Calculated properties

formula & space group & system & functional & remark & result \\
\hline
gaseous AlMe2(CH2Ph) & - & name: (benzyl)dimethylaluminium & CCSD(T)//ωB97X-D3(BJ) & not checked against measurements & adiabatic electron affinity 0.26 eV; anion vertical detachment energy 0.96 eV \\
reaction AlCl3* → AlCl2* + Cl* on Al-terminated Al3Ta(110) precovered with 8.6 CH3 per nm² & - & slab area 1.4 × 10⁻¹⁴ cm² per cell & harmonic transition-state theory on RPBE//rev-vdW-DF2 & an adsorbed state may be short-lived; the layer has a lower arrangement that the search missed; no saddle was found on the path; may be too fast, as any rise to the separated fragments isn't counted & log10 of the forward rate constant in s⁻¹ (200 °C) -21.3; log10 of the forward rate constant in s⁻¹ (300 °C) -15.5; log10 of the forward rate constant in s⁻¹ (400 °C) -11.4 \\
O/Ir(100) with 6.8 O atoms nm⁻² adsorbed on the originally clean surface & - & periodic surface cell, 1.18 nm² in area & RPBE//r²SCAN+rVV10 & r2SCAN+rVV10 missed its lab check on level shifts & work function 6.03 eV; change in work function from the unmodified surface 0.63 eV \\
solid Zn(C8H14NO)2 (C8H14NO has SMILES CC([O-])=CC(C)=NC(C)C) & - & molecular crystal, space group Iba2, 4 formula units per primitive cell & rev-vdW-DF2 & this method missed its lab check on differences between like compounds; this functional's sublimation energies depend on the pseudopotentials & static sublimation energy (no vibrations) 139.8 kJ/mol; sublimation enthalpy at 298 K 134.8 kJ/mol; energy to separate the crystal into unrelaxed molecules 143.6 kJ/mol; energy change of a free molecule on relaxing from its shape in the crystal -3.8 kJ/mol \\
tantalum nitride & P-62m & aluminum substitutional on tantalum, most stable of the symmetry-inequivalent sites, chemical-potential limits from the pure elements or the onset of spontaneous vacancies, other compounds neglected & RPBE on r²SCAN geometries & not checked against measurements; may not be converged with the cell's size & solution energy (Ta-rich, Al from bulk Al) 1.30 eV; solution energy (N-rich, Al from bulk Al) -0.67 eV \\
tantalum(V) nitride & Cmcm & potassium substitutional on tantalum, 8f Wyckoff site, 6 N neighbours at a mean 2.09 Å, elemental reservoirs & HSE06 hybrid DFT & a lower state may be missing; a hybrid suits this metal reservoir poorly; not checked against measurements & formation energy with Fermi level at valence band top (charge -4) 14.64 eV \\
YAG garnet & - & nickel in an interstitial position & r²SCAN with HSE06 band edges & a lower state may be missing; a further charge may be stable; the carriers may be the host's own; a charge may not be stable & highest stable charge 4 e \\
layered Ruddlesden-Popper perovskite Ba4Ti3O10 & - & (001)-oriented film under -2% biaxial strain, space group I4/mmm, axes of the ideal Ruddlesden-Popper cell with a ≤ b, single domain, 0 K, constant strain & DFT-LDA & the same calculation in r2SCAN+rVV10 missed its lab check; functionals disagree on whether it's polar; the soft mode is very sensitive to the pseudopotentials & lowest principal static permittivity 53.5; middle principal static permittivity 128; highest principal static permittivity 128 \\
HF-exposed β-Si3N4(0001) with 6.0 OH/nm² and 6.0 NH/nm², after 0.7 HF/nm² had adsorbed & - & periodic surface cell, 1.50 nm² in area & r²SCAN+rVV10 & the starting surface has a lower form & mean Bader charge before the modification (surface O bonded to 1 H of the added atoms) -1.46 e; mean Bader charge after the modification (surface O bonded to 1 H of the added atoms) -1.21 e \\
HZO & Pc & complex formed by hydrogen in an interstitial position and a lanthanum substitutional on zirconium, polar orthorhombic phase, Hf and Zr in alternate (001) planes, charge +1, spin 1/2, about C1 symmetry, nucleus: Zr with 7 O at 2.02 to 2.27 Å, 2.12 Å from the atom with the most spin & DD-PBE0 on HSE06 geometries & a lower, rearranged state exists & quadrupole coupling eQVzz/h of ⁹¹Zr 37.0 MHz; net spin on the atom (in its Voronoi cell) -0.012 electrons \\
titanium disilicide & Fddd & calcium substitutional on silicon & RPBE on r²SCAN geometries & not checked against measurements & solution energy (against bulk Ca and bulk Si) 3.05 eV \\
the aqueous cleavage of the Ge-O bond of GeH(SiH3)2-OH (a cluster model of SiGe) by HCl & - & 3 further explicit waters, etchant at 1 mol/L, its parts already together, associative path & ωB97M-V/SMD//B3LYP-D4 & this method missed its lab check; no saddle was found, so a constrained structure stands in for it & Gibbs energy of the second transition state relative to the separated reactants (Ge-O breaks, 25 °C) -11.4 kJ/mol \\
clean monoclinic HfO2(-111) & - & reaction MoCl5 → MoCl4* + Cl* (dissociative adsorption), slab model with a 1.31 nm² lateral cell & RPBE//r²SCAN+rVV10 & r2SCAN+rVV10 missed its lab check on barriers; the product has a lower form & reverse barrier 0.22 eV \\
amorphous multicomponent oxide with In, Ga and Zn cations in a mole ratio of 3:1:1 & - & O atom (bonded to 2 In, 1 Ga and 1 Zn; 3.74 Å from the defect) at interstitial H (charge -1; as H on metal; nearest metals Zn at 1.7 Å, In at 1.8 Å, Zn at 2.8 Å, Ga at 3.1 Å and In at 3.2 Å) & LAK on r²SCAN geometries & such values missed their lab check; a learned potential made the glass; usually not the lowest form at this charge & quadrupole coupling C_Q of ¹⁷O 3.94 MHz \\
Mg-doped t-HfO2 (P42/nmc) with 3.12% cation substitution, 1.56% charge-compensating and 1.56% uncompensated O vacancies per O site & - & zero stress, one Hf31MgO62 special quasirandom structure (SQS) & DFT (PBEsol) & the same calculation in r2SCAN+rVV10 missed its lab check; the tetragonal cell is distorted, and is tetragonal only on average & energy relative to the polar Pca21 phase 52.4 meV per formula unit \\
amorphous Ga-Zn oxide (Ga:Zn = 1:2) & - & O atom (neighbours Ga at 1.87 Å (which has 4 O), Ga at 1.95 Å (4 O), Zn at 2.07 Å (4 O), Zn at 2.16 Å (4 O); 2.89 Å from the defect) at an O vacancy (charge +2; the missing O was bonded to 3 Zn; nearest metals Zn at 2.1 Å, Zn at 2.7 Å, Zn at 2.7 Å, Ga at 3.2 Å and Zn at 3.3 Å) & r²SCAN with a full core hole & such values missed their lab check; a learned potential made the glass; includes a lasting rearrangement of the glass & shift of the onset of the O K-edge absorption (relative to the same atom without the defect) -0.15 eV; shift of the centroid of the O K-edge absorption (relative to the same atom without the defect) -0.06 eV \\
SiO2(101) (α-cristobalite, 4.9 single silanols/nm²) & - & band of the O-H stretch of OH bonded to Hf (the highest in wavenumber of 3 such; one mode per cell) at the reacting site before the step Hf-O-H* + SiH(NMe2)3 → Hf-O-SiH(NMe2)2* + HNMe2 (earlier: HfCl4 binds at O-H and loses Cl as HCl, then H2O replaces the grafted group's Cl with OH, releasing HCl (three times)), computational cell 1.6 nm² in area & r²SCAN+rVV10 & - & mean length of the stretching bonds 0.954 Å; Cartesian force constant between the bond's two atoms (along the bond) 53.3 eV/Å² \\
bare GaAs(110) & - & reaction AsH2C(CH3)3(g) → AsHC(CH3)3* + H* (dissociative adsorption; AsHC(CH3)3 goes to the Ga atom and H to the As atom) at two bonded surface atoms (bare Ga and bare As), slab model with a 1.35 nm² lateral cell & r²SCAN+rVV10 & not checked against measurements & adsorption energy before reaction (negative if bound) -1.02 eV; reaction energy (from the separated reactants to the product) -0.81 eV \\
amorphous indium-zinc oxide (2:1 In:Zn) & - & O atom (bonded to 3 In; 3.14 Å from the defect) at interstitial H (charge +1; as a hydroxyl; nearest metals Zn at 2.3 Å, Zn at 2.4 Å, In at 2.7 Å, Zn at 2.9 Å and In at 2.9 Å) & r2SCAN meta-GGA & such values missed their lab check; a learned potential made the glass & quadrupole coupling C_Q of ¹⁷O 4.56 MHz; field-gradient asymmetry η 0.68 \\
amorphous multicomponent oxide with In, Ga and Zn cations in a mole ratio of 2:1:3 & - & O atom (neighbours Ga at 1.91 Å (which has 4 O), In at 2.16 Å (6 O), In at 2.19 Å (6 O), In at 2.30 Å (6 O)), defect-free quenched configuration #6, spectral broadening 1 eV, measured ZnO peak used as the energy calibration standard & r²SCAN with a full core hole & not checked against measurements; a learned potential made the glass & peak cross-section of the O K-edge absorption (1st of 2 peaks) 0.86 Mb; peak cross-section of the O K-edge absorption (2nd of 2 peaks) 1.00 Mb \\
low-density a-InGaZnO4 (ρ = 5.24 g/cm³) & - & O atom (bonded to 1 In, 1 Ga and 2 Zn; 3.43 Å from the defect) at interstitial H (charge +1; as a hydroxyl; nearest metals Ga at 2.4 Å, In at 2.6 Å, Zn at 2.7 Å, Ga at 2.9 Å and Zn at 3.4 Å) & HSE06 on r²SCAN geometries & such values missed their lab check; a learned potential made the glass & quadrupole coupling C_Q of ¹⁷O -3.51 MHz \\
hydroxylated wurtzite ZnO(0001), with 5.6 bridging OH per nm² & - & ordered monolayer of the silanetriol C10H7F17O3Si (O-H* + R-Si(OH)3 → O-Si(OH)2R* + H2O, R = 1H,1H,2H,2H-perfluorodecyl), 2.22 molecules/nm², 2 per cell & rev-vdW-DF2 & not checked against measurements; the polar slab has an unscreened field; the silanes aren't cross-linked; protons moved, so the layer isn't quite the equation's product; includes a rearrangement of the surface & reaction energy per molecule (from the uncoated surface and the gas, negative if favourable) -2.09 eV; reaction energy per area (from the uncoated surface and the gas, negative if favourable) -4.6 eV/nm² \\
reaction AlH3(N(CH3)3)* → AlH2(N(CH3)3)* + H* on Rh(111) precovered with 1.3 hfac per nm² & - & 1.57 nm² cell, hfac: hexafluoroacetylacetonate & rev-vdW-DF2 & this method missed its lab check on clean surfaces' barriers; it may split as it lands & activation barrier from the adsorbed reactant 0.05 eV \\
Si(100)-(2×1):H (one H per dimer atom) & - & reaction Si-H* + AlEt3 → Si-Et* + AlHEt2 (ligand's swap with surface hydrogen), simulation box cross-sectional area: 1.18 nm2 & r²SCAN+rVV10 & its k-points omit Γ, so the gap may be too wide & calculated gap of the thin slab with its surface states (before the step) 1.69 eV; calculated gap of the thin slab with its surface states (at the transition state) 1.64 eV; calculated gap of the thin slab with its surface states (after the step, with any gaseous product gone) 1.68 eV \\
SiH2I2 adsorbate on Si-terminated TaSi2(10-12) bearing 6.5 I atoms nm⁻² & - & slab area 1.53 × 10⁻¹⁴ cm² per cell & RPBE//rev-vdW-DF2 & the same calculation in rev-vdW-DF2 missed its lab check on clean surfaces; the surface itself rearranges; an adsorbed state may be short-lived; it may split as it lands; the search may have missed a lower arrangement of the layer; it binds differently on the clean surface & change in adsorption energy from the clean surface (positive if weaker) 0.11 eV \\
an O vacancy with added H near the interface of Al2O3 on GaN(0001) & - & 1.1 Å into the amorphous Al2O3 from interface 2, the N face, (000-1), of GaN against Al2O3 & r2SCAN meta-GGA & one site in one model; the defect moves or rebonds away from this site; the passivant doesn't stay bonded at the defect; includes a wider rearrangement of the stack; its depth differs with its charge; not checked against measurements & binding energy (positive if bound) relative to a free H atom (charge 0 before and after) 1.64 eV \\
borosilicate glass with four B to 15 Si (modelled as Si30B8O72) & - & reaction B-O + HCl → B-Cl + H-O of one molecule with one B-O bond, at one 1.36 Å bond picked for a low transition state, with the attacked B bonded to 3 O, and the leaving O to 1 B and 1 Si at an angle of 138° to the bond & PBE0-D3(BJ) on r²SCAN+rVV10 geometries & barely checked against measurements; the glass is a bond-switching model; probably about 0.2 eV too low, to judge by coupled cluster on molecules; the attacked bond doesn't fully break & transition-state energy (relative to the free gas and the empty glass) 0.56 eV; activation barrier (from the molecule's lowest state beside the bond) 0.98 eV \\
pristine cobalt (0001) substrate & - & C atom (bonded to H and 2 C, and to Co of the surface; C-C 1.42 to 1.44 Å, C-surface Co 2.04 Å; one of 3 alike) of intact adsorbed aniline, coverage = 1.19/nm2 & r²SCAN ΔSCF on r²SCAN+rVV10 geometries & not checked against measurements & core-level C 1s binding-energy shift (relative to C bonded to H and 2 C in gaseous aniline, a mean over 3 such atoms, after adding the adsorbate-free surface's work function) -0.32 eV; initial-state part of the C 1s shift (relative to C bonded to H and 2 C in gaseous aniline, a mean over 3 such atoms, after adding the adsorbate-free surface's work function) 2.44 eV; final-state (screening) part of the C 1s shift (relative to C bonded to H and 2 C in gaseous aniline, a mean over 3 such atoms, after adding the adsorbate-free surface's work function) -2.76 eV \\
AlGaSb2 & P-4m2 & silver substitutional on gallium, ordered phase of the alloy & HSE06 hybrid DFT & - & distance from the Ag atom to its nearest neighbour, Sb (charge 0) 2.67 Å; displacement of the Ag atom from the lattice site (charge 0) 0.01 Å; distance from the Ag atom to its nearest neighbour, Sb (charge -1) 2.68 Å; displacement of the Ag atom from the lattice site (charge -1) 0.01 Å; distance from the Ag atom to its nearest neighbour, Sb (charge -2) 2.68 Å; displacement of the Ag atom from the lattice site (charge -2) 0.02 Å \\
bare bixbyite In2O3(111) & - & surface O atom (bonded to 2 In, and to N of the adsorbate; 0.1 Å below the adsorbate-free surface's top heavy atom) beside reacted NF3 (split into NO (with O from the slab, on O) and 3 × F (on In)), coverage 0.56 per nm² & r²SCAN ΔSCF on r²SCAN+rVV10 geometries & its lab check passed, but had no case like this; other products may be lower; less sure, as electrons probably drifted into a level that the hole pulls down & core-level O 1s binding energy (from the vacuum level of the adsorbate-free surface, calibrated to one measured line) 537.30 eV; core-level O 1s binding-energy shift (relative to the substrate's own line) 2.37 eV; final-state (screening) part of the O 1s shift (relative to the substrate's own line) 0.42 eV \\
reaction Ni(CH2CHCH2)(Cp)* → Ni(cyclo[CCHCHCHCH])(CH2CHCH2)* + H* on Ni-terminated δ-Ni2Si(100) (axes b < a < c) precovered with 5.7 CH3 per nm² & - & slab area 1.05 × 10⁻¹⁴ cm² per cell & rev-vdW-DF2 & the layer rearranges into a higher form than its reference, and a lower one may exist; the barrier may be too low, as DFT didn't follow the whole path & C-H distance in the transition state (breaking bond) 1.56 Å; magnitude of the transition state's imaginary frequency (rigid slab) 449 cm-1; net Bader charge on the adsorbate in the transition state -0.02 e; zero-point correction to the forward barrier -0.14 eV \\
S/Al(100) with 6.3 S atoms nm⁻² adsorbed on the originally clean surface & - & reaction S(g) → S(surface), periodic surface cell, 1.27 nm² in area & rev-vdW-DF2//r²SCAN+rVV10 & r2SCAN+rVV10 missed its lab check; a rebuilt layer, which a real surface needn't reach & mean reaction energy (from zero up to this coverage) -5.09 eV \\